PBEsol on HSE06 geometries run on wurtzite AlN (P63mc), B on Al's site next to interstitial N, charge +2, spin 1/2, about Cs symmetry, nucleus: Al with 4 N at 1.85 to 1.90 Å, 2.6 Å from the atom with the most spin finished: quadrupole coupling eQVzz/h of ²⁷Al = 7.07 MHz, net spin on the atom (in its Voronoi cell) = 0.005 electrons
r²SCAN on HSE06 geometries run on alpha-Al2O3 (R-3c), Cl on O's site next to Ge on Al's site, charge -1, spin 1/2, about C1 symmetry, nucleus: Al with 5 O at 1.80 to 1.99 Å and 1 Cl at 2.12 Å, 4.4 Å from the atom with the most spin finished: quadrupole coupling eQVzz/h of ²⁷Al = -4.71 MHz, net spin on the atom (in its Voronoi cell) = 0.008 electrons